formula	system	functional	remark	result
β-Si3N4(0001) with 6.0 OH and 6.0 NH per nm²	HfCl4 adsorbed on a full inhibitor layer of (dimethylamino)trimethylsilane (bound by SiMe3(NMe2) + H* → SiC3H9* + C2H7N; 2.0 per nm²), less one molecule per cell,, 1.50 nm² cell	rev-vdW-DF2//r²SCAN+rVV10	not checked against measurements; includes a rearrangement of the surface; the slab has a lower form	molecular adsorption energy (negative if bound) -1.59 eV
interstitial H in amorphous In-Ga-Zn-O with an In:Ga:Zn atomic ratio of 2:1:2	averaged over 3 sites with the hydroxyl O coordinated by 1 In and 2 Zn, EF at the CBM, referenced to ½H2	DFT-HSE06	a learned potential made the glass; not checked against measurements	formation energy (charge +1) -0.94 eV